Task: estimate the r2SCAN result for Cl1 F4 K1 Rb2 Se1 Zr1 (P4mm).
Answer: magnetic moment 0.00 μB per atom

Task: estimate the r2SCAN result for the Li-Cu-Be compound LiCuBe4 (F-43m).
Answer: magnetic moment 0.00 μB per atom

Q: What does r2SCAN give for InAlO (indium aluminum oxide) (P3)?
A: The magnetic moment is 0.00 μB per atom.

Task: estimate the r²SCAN+U result for CoFeF6 (cobalt iron fluoride) (P6/m) (remark: the magnetic order is undecided).
Answer: magnetic moment 0.04 μB per atom

Task: estimate the r²SCAN+rVV10 result for As1 Mg1 P1 Sn1 (I212121).
Answer: magnetic moment 0.00 μB per atom

Q: What does r2SCAN give for the Er-Mn-Fe compound Er2Mn2Fe15 (R-3m) (remark: 4f moments left out)?
A: The magnetic moment is 2.34 μB per atom.

Task: estimate the r2SCAN result for Cr1 Mn1 Nb1 Ni1 Ti1 (Pm).
Answer: magnetic moment 0.03 μB per atom

Q: What does r2SCAN give for Ag1 Ga1 O5 Si1 (Pnnm)?
A: The magnetic moment is 0.00 μB per atom.

Q: What does r2SCAN give for TiIr3O8 (titanium iridium oxide) (P2)?
A: The magnetic moment is 0.00 μB per atom.

Q: What does r²SCAN+rVV10 give for CrHfO5 (chromium hafnium oxide) (Pnma)?
A: The magnetic moment is 0.00 μB per atom.

Task: estimate the r2SCAN result for Ta3Ni2Ga (P4/mmm).
Answer: magnetic moment 0.00 μB per atom

Task: estimate the r2SCAN result for the Ni-Pd-Ag compound Ni3Pd5Ag (Cmmm) (remark: the magnetic order is undecided).
Answer: magnetic moment 0.42 μB per atom

Task: estimate the r²SCAN+rVV10 result for CuAgBi (I4/mmm).
Answer: magnetic moment 0.00 μB per atom

Q: What does r²SCAN+U give for Co3AuO6 (cobalt gold oxide) (P2/m)?
A: The magnetic moment is 0.00 μB per atom.

Task: estimate the r²SCAN+rVV10 result for Cr2SnSe5 (chromium tin selenide) (C2/m).
Answer: magnetic moment 0.00 μB per atom

Q: What does r2SCAN give for the Ba-Zn-Bi compound Ba3Zn3Bi4 (I-43d)?
A: The magnetic moment is 0.00 μB per atom.

Task: estimate the r²SCAN+U result for FeOsO4 (iron osmium oxide) (C2/m).
Answer: magnetic moment 0.00 μB per atom

Q: What does r²SCAN+U give for MnScThO5 (Pbam)?
A: The magnetic moment is 0.00 μB per atom.

Q: What does r²SCAN+rVV10 give for trinickel diarsenide (Imm2)?
A: The magnetic moment is 0.00 μB per atom.

Q: What does r²SCAN+rVV10 give for La2Co2S5 (lanthanum cobalt sulfide) (Pm)?
A: The magnetic moment is 0.00 μB per atom.

Task: estimate the r²SCAN+U result for Co7TaO12 (cobalt tantalum oxide) (P1).
Answer: magnetic moment 0.10 μB per atom

Q: What does r²SCAN+U+rVV10 give for H2 Ni6 O7 (R-3m)?
A: The magnetic moment is 0.00 μB per atom.

Task: estimate the r²SCAN+U+rVV10 result for SnV2O4 (tin vanadium oxide) (P21/c).
Answer: magnetic moment 0.00 μB per atom

Task: estimate the r2SCAN result for PbBeF6 (lead beryllium fluoride) (P-1).
Answer: magnetic moment 0.00 μB per atom

Q: What does r²SCAN+U+rVV10 give for Mn2WO7 (P3c1)?
A: The magnetic moment is 0.00 μB per atom.

Task: estimate the r2SCAN result for Ti3WN6 (titanium tungsten nitride) (P4/nmm).
Answer: magnetic moment 0.00 μB per atom

Q: What does r²SCAN+rVV10 give for ZrTaV2Se6 (zirconium tantalum vanadium selenide) (P21) (remark: the magnetic order is undecided)?
A: The magnetic moment is 0.29 μB per atom.

Task: estimate the r²SCAN+rVV10 result for WNi3P4 (P-6m2).
Answer: magnetic moment 0.00 μB per atom

Task: estimate the r²SCAN+rVV10 result for MgCr2ZrTe5 (magnesium chromium zirconium telluride) (P21/m) (remark: the magnetic order is undecided).
Answer: magnetic moment 0.75 μB per atom

Q: What does r²SCAN+U+rVV10 give for Ni1 O6 Sb3 (P-1)?
A: The magnetic moment is 0.00 μB per atom.

Task: estimate the r²SCAN+rVV10 result for Zr2S5 (zirconium sulfide) (Cmcm).
Answer: magnetic moment 0.00 μB per atom

Task: estimate the r²SCAN+rVV10 result for Br1 Cu1 H1 O1 (P41212).
Answer: magnetic moment 0.00 μB per atom